DFT results

1. FeSb3 [Im-3], neutral Fe vacancy, 32-atom cell, Fe-rich: PET-OMat-S (machine-learned potential) defect formation enthalpy ΔHf 1.24 eV
2. NbTiC [P3m1], neutral interstitial N atom (N_i), 27-site supercell, all Δμ = 0 relative to the elemental phases: r²SCAN defect formation enthalpy ΔHf -3.79 eV
3. ordered AlSe0.5S0.5, neutral vacancy on the Al sublattice (V_Al) (next to 1 Al and 3 Se) in a sheet, 36-site supercell, all Δμ = 0 relative to the elemental phases: PBE+D3 (remark: doubtful: it includes the strain energy of another functional's geometry) defect formation enthalpy ΔHf 2.57 eV
4. Zn2Cd2S3Se [P3m1], neutral vacancy on the Cd sublattice (V_Cd) (site 1 of 2), 32-site supercell, all Δμ = 0 relative to the elemental phases: vdW-DF-C09 (remark: doubtful: it includes the strain energy of another functional's geometry) defect formation enthalpy ΔHf 3.66 eV